## TiW₃Mn₄ (P-4m2)
r2SCAN results
maximum on-site magnetic moment: 3.44 μ_B
Js: 0.00 T
magnitude of the spin polarization at the Fermi level: 0.00 %

## bismuth oxide (P-42₁c)
r2SCAN+rVV10 results
magnetic moment per atom: 0.0 Bohr magnetons per atom

## LaCoGe (I4₁md)
r2SCAN results
maximum on-site magnetic moment: 1.58 μ_B
Js: 0.00 T
magnitude of the spin polarization at the Fermi level: 0.00 %
FM stabilisation energy against the most favourable competing order: -57 meV per magnetic atom

## SrMo₂O₆ (Pmma)
r2SCAN results
formation enthalpy: -2.3 eV/atom